{"compound": "Fm-3m Cu(100) on C2/c MgGeO3(110), fit 2", "method": "r2SCAN+rVV10", "remark": "this method failed a lab check: work of separation", "work of separation [J/m²]": 0.834}
{"compound": "PbZrO3(100)/IrP3(110) stack", "method": "r2SCAN+rVV10", "work of separation [J/m²]": 0.843, "shortest distance across [Å]": 1.98, "interface dipole [eV]": -0.849}
{"compound": "Fm-3m ZrN(100) on Pm-3m CoAl(100)", "method": "r2SCAN+rVV10", "work of separation [J/m²]": 3.80, "shortest distance across [Å]": 2.00, "contact potential [eV]": -2.16}
{"compound": "Mg(0001)/ScPtSb(110) stack", "method": "r2SCAN+rVV10", "remark": "this method failed a lab check: work of separation", "work of separation [J/m²]": 1.60}
{"compound": "2L-YOCl", "method": "r2SCAN+rVV10", "work of separation [J/m²]": 0.205, "shear stiffness [GPa/nm]": 10.1, "gap between the layers' outermost nuclei [Å]": 3.00}
{"compound": "In(001)/Ti5Si4(101) stack, coincidence cell 4", "method": "r2SCAN+rVV10", "work of separation [J/m²]": 2.27, "shortest distance across [Å]": 2.74, "contact potential [eV]": -0.351}
{"compound": "FeCo(110)/Fe(110) stack, coincidence cell 2", "method": "r2SCAN+rVV10", "work of separation [J/m²]": 5.38, "shortest distance across [Å]": 2.42, "contact potential [eV]": -0.0264}
{"compound": "hexagonal GaN(11-20)/AlN(11-20) stack, coincidence cell 2", "method": "r2SCAN+rVV10", "work of separation [J/m²]": 5.07, "shortest distance across [Å]": 1.87, "interface dipole [eV]": 0.431}
{"compound": "AlAs(110)/cubic La2O3(110) stack", "method": "r2SCAN+rVV10", "work of separation [J/m²]": 1.88, "shortest distance across [Å]": 1.77, "interface dipole [eV]": 3.38}
{"compound": "Mg(0001)/CaIn2P2(10-10) stack, coincidence cell 2", "method": "r2SCAN+rVV10", "remark": "this method failed a lab check: work of separation", "work of separation [J/m²]": 0.539}
{"compound": "CaCrO4(110)/Si3Ge(210) [diamond structure (310)] stack", "method": "r2SCAN+rVV10", "work of separation [J/m²]": 1.11, "shortest distance across [Å]": 1.67, "interface dipole [eV]": 0.432}
{"compound": "NbP(103)/cubic C(100) stack", "method": "r2SCAN+rVV10", "remark": "this method failed a lab check: work of separation", "work of separation [J/m²]": 2.80}